DFT results

Formula	Space group	System	Theory	Remark	Result
ZrNi₅Si	No. 123	point defect Fe_Ni (12-fold site), 1 of 20 replaced	r2SCAN	-	length of lattice vector a 3.685 Å; cell length c 6.451 Å; average distance from the impurity site to the 12 nearest atoms 2.625 Å; relative change in mean atomic volume -0.247 %
Mg3RhPt2	P-3m1	-	r2SCAN	-	length of lattice vector a 4.404 Å; cell length c 10.78 Å; density 10.38 g/cm^3; mean nearest-neighbour distance 2.680 Å; separation of the closest pair of atoms 2.669 Å
B20 NiSi	No. 198	point defect Ru_Si, 1 of 16 replaced	r2SCAN	-	length of lattice vector a 4.485 Å; average distance from the impurity site to the 7 nearest atoms 2.519 Å; relative change in mean atomic volume 1.394 %
CrNi7	P4/mmm	V substituting for Cr, 1 in 4	PBEsol	doubtful	length of lattice vector a 4.917 Å; cell length c 3.457 Å; average distance from the impurity site to the 12 nearest atoms 2.453 Å; relative change in mean atomic volume 0.431 %
ZrS	No. 109	-	r2SCAN	-	length of lattice vector a 3.445 Å; cell length c 12.06 Å
SrZn₃	No. 12	point defect Li_Zn (site 3 of 3), 1 of 27 replaced	r2SCAN	-	length of lattice vector a 9.824 Å; lattice parameter b 5.679 Å; cell length c 9.363 Å; average distance from the impurity site to the 7 nearest atoms 2.831 Å; relative change in mean atomic volume 0.725 %
CaTi2O4-type MgAl₂O₄	-	point defect Co_Al, 1 of 20 replaced	HSE06	-	length of lattice vector a 2.778 Å; lattice parameter b 9.175 Å; cell length c 9.371 Å; average distance from the impurity site to the 6 nearest atoms 1.985 Å; relative change in mean atomic volume 0.514 %
Mo₃VSeTe₇	No. 156	-	r2SCAN+rVV10	-	length of lattice vector a 3.529 Å; cell length c 28.03 Å
BaTiAs₂O₈	No. 147	-	r2SCAN	-	length of lattice vector a 5.101 Å; cell length c 7.661 Å
W₂MoN₃	No. 187	-	PBEsol	-	length of lattice vector a 2.846 Å; cell length c 8.583 Å
Sc₄SnBiN₂	No. 187	point defect O_N, 1 of 8 replaced	r2SCAN	-	length of lattice vector a 3.342 Å; cell length c 14.31 Å; average distance from the impurity site to the 6 nearest atoms 2.278 Å; relative change in mean atomic volume -0.166 %
Sc₂Zr₃N₄	No. 164	-	r2SCAN	-	length of lattice vector a 3.228 Å; cell length c 13.10 Å